DFT results

Zr(CH3)2 adsorbed on Al-terminated D023-ZrAl3(110) by rev-vdW-DF2 → nearest surface Al distance from adsorbate Zr 2.70 Å, nearest surface Al distance from adsorbate C 2.25 Å, zirconium–carbon bond length in the adsorbate 2.33 Å, max. C-H bond length (adsorbate) 1.12 Å
ZrCp(NMe₂)₃ on the bare (111) face of Al, 0.91 intact molecules per nm² by r²SCAN+rVV10 (remark: partly dissociated, with a bond stretched by over 18%) → minimum Zr-Al distance between adsorbate Zr and surface Al 3.13 Å, minimum N-Al distance between adsorbate N and surface Al 1.97 Å, largest Δr(Zr–N) upon adsorption 0.477 Å, largest Δr(Zr–C) upon adsorption -0.075 Å, largest Δr(C–N) upon adsorption 0.032 Å